reaction cyclo[CCHCHCHCH]* → CHCHCHCHC* on Al/Cu-terminated θ-CuAl2(101) by r2SCAN+rVV10//rev-vdW-DF2 (remark: the same calculation in rev-vdW-DF2 missed its lab check) -> ETS − EIS, with the adsorbed reactant as initial state 1.51 eV
amorphous In-Zn-O with In:Zn = 1:2, In atom (bonded to 6 O; 3.44 Å from the defect) at two interstitial H from a split H2 (charge 0; as one H on metal and a hydroxyl; the metals nearest to either H are Zn at 1.6 Å, Zn at 2.4 Å, Zn at 2.4 Å, Zn at 2.5 Å and In at 2.6 Å) by HSE06 on r2SCAN geometries (remark: such values missed their lab check, which had only other elements; a learned potential made the glass) -> ¹¹⁵In quadrupolar coupling constant C_Q 188 MHz
Ru(0001), with a quarter layer of O in hcp hollows (2×2), band of the Mo-O stretch of O bonded to Mo and Ru (one mode per cell) at the reacting site after the step MoO2Cl2 → MoO2Cl* + Cl*, 1.0 nm² cell by PBEsol (remark: the product may have lower forms) -> mean internuclear distance r of the bonds taking part in the stretch 1.776 Å
zircon-type hafnium silicate, yttrium replacing hafnium complexed with titanium replacing hafnium (Y_Hf–Ti_Hf), charge 0, spin 1/2, about C1 symmetry, nucleus: Hf with 8 O at 2.08 to 2.69 Å, 4.74 Å from the atom with the most spin by HSE06 -> Voronoi spin population of the atom 0.001 electrons
HCl(ads) → Cl(ads) + H(ads) on Al/Rh-terminated RhAl(110) with a preadsorbed P coverage of 7.9 nm⁻², 1.01 nm² cell by rev-vdW-DF2 (remark: this method missed its lab check on clean surfaces' barriers; the layer has a lower arrangement that the search missed; the surface itself rearranges; the search may have missed a lower arrangement of the layer) -> ETS − EIS, with the adsorbed reactant as initial state 0.02 eV, energy of the activated complex relative to the reactant in the gas phase -0.37 eV
bixbyite yttrium oxide, tin replacing yttrium (Sn_Y), charge 0, spin 1/2, on the Y site with 6 O at a mean 2.28 Å, about S6 symmetry, nucleus: Y with 6 O at 2.28 to 2.29 Å, 5.3 Å from the atom with the most spin, mean of 6 alike by r2SCAN on HSE06 geometries (remark: this charge is never the stable one; the isotropic part lacks core polarization) -> isotropic HFCC of ⁸⁹Y -2.32 MHz, ⁸⁹Y dipolar hyperfine coupling constant T (A∥ = A_iso + 2T) -0.06 MHz
bare (110)-oriented Mo, band of the C-H stretch of CH3 bonded to three Mo (the highest in wavenumber of 3 such; one mode per cell) at the reacting site after the step InMe3 → InMe2* + Me*, 1.1 nm² cell by rev-vdW-DF2 (remark: the product may have lower forms) -> mean internuclear distance r of the bonds taking part in the stretch 1.121 Å
decomposition of surface-bound SiBr2I2 to surface-bound SiBr2I and I on Si-terminated ZrSi2(021) (c < a < b) by r2SCAN+rVV10//rev-vdW-DF2 (remark: not checked against measurements) -> reaction energy with each species adsorbed separately -2.03 eV
antipolar orthorhombic (Pbca) ZrO2 with Er on 6.25% of the cation sites and compensating vacancies on 1.56% of the O sites, clamped to the polar phase's (111) plane at -2% biaxial strain, in its own lowest orientation, one quasi-random Zr30Er2O63 cell by PBEsol (remark: not checked against measurements; 4f levels left out) -> theoretical band gap (counting any defect levels) 3.29 eV
metathesis reaction WBr5 + BCl3 → WBr4Cl + BBrCl2 in the gas phase by r2SCAN-D4//ωB97X-D3(BJ) (remark: not checked against measurements; strong spin-orbit coupling is left out) -> reaction enthalpy ΔHr (298 K) 10.6 kJ mol⁻¹
amorphous SiO2 surface carrying 4.1 × 10¹⁴ OH/cm², band of the antisymmetric C-H stretch of CH2 bonded to C and N (the lower in wavenumber of 2 such; one mode per cell) at the reacting site before the step (O)2Hf(NEtMe)2* + H2O → (O)2Hf(NEtMe)(OH)* + HNEtMe (earlier: Hf(NEtMe)4 binds at O-H and loses NEtMe as HNEtMe, then the grafted group loses NEtMe as HNEtMe to another O-H), 1.5 nm² cell by PBEsol (remark: not checked against measurements; one small patch, and a learned potential made the glass) -> integrated IR absorption intensity per cell, polarised along the surface normal 0.9 km/mol
[As(C2O4)2(OH)2]⁻ in aqueous solution, octahedral, singlet, ligand bound by 4 carboxyl O; ligand, in any protonation state: oxalate by B3LYP-D4/C-PCM with 12 explicit outer waters -> average bond distance between As and the carboxyl O of the ligand 1.907 Å, mean As–O(hydroxo) distance 1.766 Å, number of hydrogen bonds donated to outer-sphere water molecules 2, number of H-bonds accepted from outer-shell waters 7